At the SOGGA level, vanadium molybdenum telluride (V2MoTe6) (space group C2/m) (remark: doubtful) shows an average DOS within approximately ±0.2 eV of the Fermi level of 0.415 states/eV per atom. According to PBEsol+SOC, intermetallic HfCo5 (space group Cmmm) has an average DOS within approximately ±0.2 eV of the Fermi level of 0.926 states/eV per atom, a largest local magnetic moment (spin contribution) of 1.383 μ_B and a magnitude of the largest atomic orbital magnetic moment of 0.064 μ_B. According to WC, B4 In1 P4 Sb1 (space group Imm2) has an average DOS within approximately ±0.2 eV of the Fermi level of 0.088 states/eV per atom. At the rev-vdW-DF2 level, Ba2Ag (space group I4/mmm) shows an average DOS within approximately ±0.2 eV of the Fermi level of 1.006 states/eV per atom, an average Fermi velocity of 3.868 10⁵ m/s, a Hill-averaged shear modulus GH of 9.85 GPa, an aggregate Young's modulus Y (VRH) of 24.62 GPa, a C11 of 33.49 GPa and a C12 of 9.63 GPa. According to r2SCAN+rVV10, iridium germanide (IrGe2) (space group Pnnm) has an average DOS within approximately ±0.2 eV of the Fermi level of 0.388 states/eV per atom. At the DFT (r2SCAN) level, CdZnSn (space group P63mc) shows an average DOS within approximately ±0.2 eV of the Fermi level of 0.370 states/eV per atom, a direction-averaged Drude plasma frequency of 6.847 eV, an intraband plasma energy for polarisation parallel to the basal plane of 6.967 eV, an ωp ∥ c of 6.600 eV, a product of resistivity and electron mean free path, averaged over directions of 11.67 10⁻¹⁶ Ω m² and a ρλ figure of merit for basal-plane transport of 11.45 10⁻¹⁶ Ω m². According to HISS, C1 Ge2 Pb5 (space group Pmm2) (remark: doubtful: it relaxed to a cell whose proportions differ from the given one's by over 8%) has an average DOS within approximately ±0.2 eV of the Fermi level of 0.282 states/eV per atom, a Hill-averaged shear modulus GH of 13.32 GPa, an aggregate Young's modulus Y (VRH) of 35.76 GPa, a Poisson's ratio (Hill) of 0.342, a polycrystalline longitudinal sound velocity of 2.471 km/s and a shear sound speed (polycrystalline) of 1.210 km/s. At the WC level, zirconium titanium tungsten silicide (ZrTiW2Si2) (space group P4mm) shows an average DOS within approximately ±0.2 eV of the Fermi level of 0.648 states/eV per atom.